DFT results

crystal; space group; case; functional; remark; result
the aqueous oxidation of the Si-H bond of Si(OSiH3)(SiH3)2-H (a cluster model of silicon's native oxide) by ClO⁻; -; 3 further explicit waters, etchant at 1 mol/L, multistep oxidation; LC-ωPBE-D3(BJ)/SMD//B3LYP-D4; this method missed its lab check; "ΔG(separated reactants → reactant complex) at 25 °C 31.0 kJ mol⁻¹; ΔG(INT) vs. separated reactants (adduct, 25 °C) 28.3 kJ mol⁻¹; Gibbs energy of the second transition state relative to the separated reactants, H–O forms, Si–H breaks and O–Cl breaks, 25 °C 84.6 kJ mol⁻¹; free energy of the product complex with respect to the isolated reactants at 25 °C -391.5 kJ mol⁻¹"
bare Ge(100), with buckled dimers (p(2×2)); -; C atom (bonded to 3 C and Ru) of intact adsorbed Ru(EtCp)2, coverage 0.78 per nm²; r²SCAN ΔSCF on r²SCAN+rVV10 geometries; "not checked against measurements; partly dissociated, with a bond stretched by over 18%; less sure, as electrons probably drifted into a level that the hole pulls down"; "core-level C 1s binding-energy shift (relative to C bonded to 3 C and Ru in gaseous Ru(EtCp)2) 0.08 eV; final-state (screening) part of the C 1s shift (relative to C bonded to 3 C and Ru in gaseous Ru(EtCp)2) -1.78 eV"
hydroxylated wurtzite ZnO(10-10), with 3.0 terminal OH, 3.0 bridging OH and 3.0 H2O per nm² of surface; -; "Zr atom (in C6H18N3Zr; bonded to 3 N, and to 2 O of the surface) of the adsorbed product of the step O-H* + Zr(NMe2)4 → O-Zr(NMe2)3* + HNMe2, surface coverage 0.75 nm⁻²"; HSE06 ΔSCF on r²SCAN+rVV10 geometries; "its lab check passed, but had no case like this; its calibration, in a metal, may not carry over; the product may have lower forms; less sure for a transition metal in a compound"; Zr 3d5/2 core-level binding energy (CLBE, from the surface's pre-adsorption vacuum level, aligned to one measured peak) 185.14 eV
ruthenium aluminide (RuAl); Pm-3m; boron atoms inserted at random interstitial positions, N_defects/N_sites = 2.8/100; PBEsol; -; electronic density of states at the Fermi energy, N(E_F) 0.72 states/(eV atom)
tetragonal rutile tin dioxide; -; gallium–hydrogen defect pair (Ga(Sn)–H(i)), charge +1, spin 1/2, about C1 symmetry, nucleus: Sn with 6 O at 2.00 to 2.18 Å, 2.18 Å from the atom with the most spin; PBEsol on HSE06 geometries; -; atomic spin population (Voronoi partitioning) -0.005 electrons
m-hafnium oxide; -; scandium–tungsten defect pair (Sc(Hf)–W(Hf)), charge +2, spin 1/2, about C1 symmetry, nucleus: Sc with 7 O at 2.09 to 2.30 Å, part of the defect, 2.18 Å from the atom with the most spin; PBEsol on HSE06 geometries; "not checked against measurements; the sign means little, as η is near 1"; e²qQ/h of ⁴⁵Sc 9.27 MHz
bare Ti(0001) surface; -; ordered monolayer of the phosphonic acid C12H27O3P (R-PO(OH)2 → RPO3H* + ½ H2, R = dodecyl), molecular coverage 3.37 nm⁻², 1 per periodic cell; r²SCAN+rVV10 on rev-vdW-DF2 geometries; "not checked against measurements; r2SCAN+rVV10's magnetism here may be an artefact; without spin, though the layer may be magnetic"; energy change per molecule on reaction of the gas with the uncoated surface (negative if energy is released) -5.11 eV
baddeleyite (zirconia); -; hafnium–oxygen defect pair (Hf(Zr)–O(i)), charge -1, spin 1/2, about C1 symmetry, nucleus: Zr with 8 O at 2.07 to 2.36 Å, 2.21 Å from the atom with the most spin; PBEsol on HSE06 geometries; "this charge is never the stable one; the isotropic part lacks core polarization"; Zr-91 spin-dipolar hyperfine constant A_dip (A∥ = A_iso + 2A_dip) 0.32 MHz
amorphous In-Ga-Zn oxide (In:Ga:Zn = 5:1:3); -; "Zn atom (bonded to 4 O and 1 H; to 4 O without the defect; 1.73 Å from the defect) at an O vacancy holding one H (charge -1; as H on metal; the missing O was bonded to 2 In and 2 Zn; nearest metals In at 1.6 Å, In at 2.0 Å, Zn at 2.1 Å, Zn at 3.2 Å and Zn at 3.5 Å)"; r2SCAN; "such values missed their lab check; a learned potential made the glass; metals trap two of the electrons, and in HSE06 such forms are almost never as stable as charge +1"; "zinc-67 quadrupolar coupling C_Q 21.3 MHz; EFG asymmetry parameter η 0.37"
bilayer of GaSe-type Ga2SSe (S-Ga-Ga-Se from the bottom) on PtSe2 in AbC AbbA stacking; -; stacking listed bottom to top, anions in uppercase, layers strained to a common in-plane lattice constant; rev-vdW-DF2; not checked against measurements; "potential step (top vacuum minus bottom vacuum) 394.3 mV; interlayer shear mode of rigid layers 17.3 cm⁻¹; ω_LBM (rigid layers) 23.4 cm⁻¹"
wurtzite AlN; P63mc; Be on Al's site next to Sc on Al's site, charge +1, spin 1, about C1 symmetry, nucleus: N with 1 Be at 1.71 Å, 2 Al at 1.94 to 1.97 Å and 1 Sc at 2.14 Å, 3.23 Å from the atom with the most spin; HSE06; -; "¹⁴N isotropic hyperfine coupling constant 12.6 MHz; dipolar hyperfine coupling T of ¹⁴N (A∥ = A_iso + 2T) 15.7 MHz; C_Q(¹⁴N) 4.80 MHz; EFG asymmetry parameter η 0.06; atomic spin population (Voronoi partitioning) 0.686 electrons; PAW-sphere s spin population of the atom 0.018 electrons"
clean Cu(111) surface; -; Ru atom (bonded to 5 C, and to 2 Cu of the surface) of intact adsorbed tricarbonyl(1,3-cyclohexadiene)ruthenium, surface coverage 1.14 nm⁻²; RPBE ΔSCF on r²SCAN+rVV10 geometries; "not checked against measurements; partly dissociated, with a bond stretched by over 18%; at best metastable, as a reacted form is lower; less sure for a transition metal in a compound"; core-level Ru 3d5/2 binding-energy shift (relative to Ru bonded to 7 C in gaseous Ru(chd)(CO)3, after adding the adsorbate-free surface's work function) -2.30 eV
sinoite (disilicon dinitride oxide); -; cobalt on the silicon site, charge -2, spin 3/2, about C1 symmetry, nucleus: Co with 1 O at 1.87 Å and 3 N at 1.95 to 1.96 Å, part of the defect and with the most spin; PBEsol on HSE06 geometries; "transition-metal guests' couplings missed their lab check; the orbital term is left out, and may be large"; "A_iso(⁵⁹Co) -104 MHz; ⁵⁹Co dipolar hyperfine term A_dip (A_∥ = A_iso + 2A_dip) 28.4 MHz"
Ir(111) with one fcc-bound O atom per four top-layer Ir atoms (2×2 periodicity); -; "surface Ir atom (bonded to 9 Ir, and to Cl of the adsorbate; 1.2 Å below the adsorbate-free surface's top heavy atom) beside intact adsorbed SiCl2, surface coverage 0.98 nm⁻²"; r²SCAN ΔSCF on r²SCAN+rVV10 geometries; "its lab check passed, but had no case like this; a bond of the surface opens"; "BE(Ir 4f7/2) relative to the Fermi edge with single-line experimental calibration 60.42 eV; E_B(Ir 4f7/2) − E_B(substrate Ir 4f7/2) -0.39 eV; initial-state contribution to the Ir 4f7/2 core-level shift relative to the substrate peak -0.42 eV; core-hole screening contribution to the Ir 4f7/2 BE shift relative to the substrate signal 0.03 eV"
β-silicon nitride; -; boron–carbon defect pair (B(Si)–C(Si)), spin state with total moment 1 μB for defect charge -2 and 0 μB for defect charge -3; r2SCAN; "the pair isn't bound at some charges; this method missed its lab check"; "transition level ε(2-/3-) measured from the VBM 4.23 eV; transition level ε(2-/3-) measured down from the CBM 0.76 eV"
amorphous SiBCN with 8% H (modelled as Si28B24N54C8H10); -; reaction Si-N + HBr → Si-Br + H-N of one molecule with one Si-N bond, at one 1.69 Å bond picked as typical, with the attacked Si bonded to 3 N and 1 C, and the leaving N to 1 H and 2 Si at angles of 110° and 123° to the bond, in the product; r²SCAN+rVV10; "the glass is a bond-switching model; other bonds change too; the molecule splits at another bond first"; "distance between the attacked Si and the leaving N 3.26 Å; distance from the molecule-derived Br to the attacked Si site 2.27 Å; r(Br_mol···H_transferred) 3.14 Å; leaving N–transferred H separation 1.02 Å"
the reactant complex of the gas-phase insertion WOCl4 + GeH2 → WO(GeH2Cl)Cl3; -; singlet; r²SCAN-D4//ωB97X-D3(BJ); not checked against measurements; relative enthalpy at 298 K (vs. separated reactants) -103.9 kJ mol⁻¹
beta-gallium oxide; -; beryllium–chlorine defect pair (Be(Ga)–Cl(O)), 0 charge state, on the gallium site coordinated by 4 O at 1.84 to 1.87 Å and the oxygen site coordinated by 3 Ga at 1.84 to 1.94 Å; r2SCAN; such values missed their lab check, which had only other elements; "gallium 2p initial-state chemical shift in binding energy, referenced to the perfect lattice and averaged over the 2 atoms in the lower-valued of 2 distinct sets lying 3.0 Å from the centre of the defect -0.03 eV; Ga 2p BE(defective) − BE(pristine), initial state only, single atom, higher-valued of 2 kinds of site at 3.0 Å from the defect centre 0.41 eV; initial-state Ga 2p BE shift vs. pristine bulk (one atom, 3.1 Å from defect center) 0.41 eV"
amorphous ternary oxide containing indium and gallium in a mole ratio of 1 to 5; -; "Ga atom (bonded to 4 O; to 5 O without the defect; 2.16 Å from the defect) at an O vacancy (charge +2; the missing O was bonded to 3 Ga; nearest metals Ga at 1.9 Å, Ga at 2.2 Å, Ga at 2.8 Å, Ga at 3.0 Å and Ga at 3.3 Å)"; r2SCAN; "such values missed their lab check; a learned potential made the glass; includes a lasting rearrangement of the glass"; "⁷¹Ga quadrupolar coupling constant C_Q -15.2 MHz; EFG asymmetry parameter η 0.71"
Ar at the Σ9 (221)[1-10] symmetric tilt grain boundary in bcc Mo; -; substituting for Mo 2.0 Å from the boundary plane, one solute atom per 0.89 nm²; r2SCAN; this method missed its lab check; segregation energy relative to a substitutional site in bulk Mo (negative = favorable segregation) -1.56 eV
reaction ZrCp2Cl2* + AlCl2* → ZrCp2Cl* + AlCl3* on Al-terminated D023-ZrAl3(110); -; -; harmonic transition-state theory on r²SCAN+rVV10//rev-vdW-DF2; the same calculation in rev-vdW-DF2 missed its lab check on barriers; log10 of the reverse rate constant in s⁻¹ at 300 °C, per site at unit coverages 9.1
C-type yttrium oxide; -; calcium–germanium defect pair (Ca(Y)–Ge(Y)), charge +1, spin 1/2, on the Y site with 6 O at a mean 2.28 Å and the Y site with 6 O at a mean 2.28 Å, about C1 symmetry, nucleus: O with 1 Ge at 1.81 Å and 3 Y at 2.46 to 2.68 Å, 2.76 Å from the atom with the most spin; HSE06; -; "¹⁷O A-tensor eigenvalue of smallest magnitude 1.92 MHz; ¹⁷O A-tensor eigenvalue of intermediate magnitude 2.20 MHz; ¹⁷O HFC principal value A_ii (greatest in magnitude) -25.6 MHz; core-polarization contribution to the ¹⁷O isotropic hyperfine coupling constant 7.62 MHz"
polar orthorhombic (Pca21) HfO2 with La on 6.25% of the cation sites and Nb on 6.25% of the cation sites; -; clamped to the polar phase's (001) plane at -2% biaxial strain, in its own lowest orientation, one quasi-random Hf28La2Nb2O64 cell; LDA; not checked against measurements; relative energy (polar Pca2_1 film = 0) -23.5 meV per formula unit
transition state of the gas-phase protolysis MoHCp(CO)3 + HCl → MoHCl(CO)3 + CpH; -; via the spin-singlet route; ωB97X-D3(BJ); -; "length of the breaking Mo–C bond 2.38 Å; Mayer bond order of the breaking Mo–C bond 1.16; length of the breaking H–Cl bond 1.35 Å; Mayer bond order of the breaking H–Cl bond 0.76; forming Mo–Cl bond length 2.70 Å; Mayer bond order of the developing molybdenum–chlorine bond 0.39"
H-containing amorphous SiOCN (11 at.% H, simulated as Si40O40N18C10H14); -; reaction Si-O + H2S → Si-SH + H-O of one molecule with one Si-O bond, for one 1.63 Å Si–O bond chosen for its low-energy transition state, attacked Si coordinated by 4 O, leaving O by 2 Si, Si–O–Si angle 144°; rev-vdW-DF2 on r²SCAN+rVV10 geometries; "the same calculation in r2SCAN+rVV10 missed its lab check on reaction energies; the glass is a bond-switching model"; energy change on reaction, starting from the free gas and the gas-free glass (negative when favoured) 0.11 eV
W on Ga's site near the interface of amorphous Al2O3 on amorphous InGa3Zn2O8; -; 0.6 Å into the amorphous InGa3Zn2O8 from interface 1, at a site bonded to 4 O; r2SCAN; "one site in one model; one charge is only metastable; the glass itself may hold the carrier; includes a wider rearrangement of the stack; not converged with the cell's size"; E_t − E_v (+2/+1), a-InGa3Zn2O8 2.17 eV
SiH3 adsorbed on O-precovered (5.9 nm⁻²) Si-terminated Mo3Si(110); -; 1.35 nm² surface supercell; rev-vdW-DF2; -; "d_min(Si–Mo), adsorbate Si to surface Mo 2.47 Å; shortest Si-Si bond length at the adsorbate/surface interface 2.50 Å; d_min(H–Mo), adsorbate H to surface Mo 1.79 Å; longest Si–H bond in the adsorbed species 1.85 Å"
amorphous In-Ga-Zn-O (In:Ga:Zn = 4:1:1); -; "In atom (bonded to 6 O; 2.79 Å from the defect) at interstitial H (charge +1; as a hydroxyl; nearest metals Ga at 2.7 Å, Ga at 2.7 Å, In at 2.8 Å, In at 2.8 Å and In at 3.0 Å)"; HSE06 on r²SCAN geometries; "such values missed their lab check, which had only other elements; a learned potential made the glass"; ¹¹⁵In quadrupolar coupling constant C_Q 248 MHz
a-SiO2 with 4.1 surface OH sites per nm²; -; band of the antisymmetric deformation of CH3 bonded to O (6 modes per cell) at the reacting site before the step O-H* + O-Hf(OMe)3* → (O)2Hf(OMe)2* + MeOH (earlier: Hf(OMe)4 monomer binds at O-H and loses OMe as MeOH), 1.5 nm² supercell; PBEsol; "not checked against measurements; one small patch, and a learned potential made the glass; rough, from few k-points"; integrated IR absorption intensity per cell, summed over both in-plane polarisations 29 km/mol
glassy ZnSnO3; -; reaction Zn-O + H2 → Zn-H + H-O of one molecule with one Zn-O bond, for one 2 Å Zn–O bond chosen for a low-energy transition state, attacked Zn bonded to 4 O, leaving O bonded to 1 Zn and 2 Sn at 102° and 117° to that bond; r²SCAN on r²SCAN+rVV10 geometries; "barely checked against measurements; a learned potential made the glass; other bonds change too; probably about 0.2 eV too low, to judge by coupled cluster on molecules; the search is unsure in glasses with a metal; reducing the cations instead may be far more favourable"; "relative TS energy ΔE_TS (w.r.t. the gas-phase reactant and guest-free glass) 0.93 eV; reaction barrier measured from the molecule's most stable state beside the bond 0.27 eV"
rutile titanium dioxide; -; oxygen vacancy, charge 0, spin 1, about C1 symmetry, nucleus: O with 3 Ti at 1.88 to 1.98 Å, 8.35 Å from the atom with the most spin; HSE06; -; "¹⁷O A-tensor eigenvalue of smallest magnitude 0.13 MHz; ¹⁷O A-tensor eigenvalue of intermediate magnitude 4.49 MHz; ¹⁷O HFC principal value A_ii (greatest in magnitude) 5.59 MHz; core-polarization contribution to the ¹⁷O isotropic hyperfine coupling constant -0.64 MHz"
amorphous ternary oxide containing indium and gallium in a mole ratio of 2 to 1; -; "O atom (bonded to 2 In and 1 Ga; 3.26 Å from the defect) at an O vacancy holding one H (charge -1; as H on metal; the missing O was bonded to 2 In and 2 Ga; nearest metals In at 1.9 Å, Ga at 1.9 Å, Ga at 2.1 Å, In at 2.6 Å and Ga at 3.5 Å)"; HSE06 on r²SCAN geometries; "such values missed their lab check; a learned potential made the glass; metals trap two of the electrons, and in HSE06 such forms are almost never as stable as charge +1"; ¹⁷O quadrupole coupling C_Q (eQV_zz/h) 5.90 MHz